First-principles data

With HSE06, we obtain for Ta<sub>2</sub>Cr (space group P4/nmm) (remark: without LO-TO splitting) a highest zone-center phonon frequency of 330 cm-1.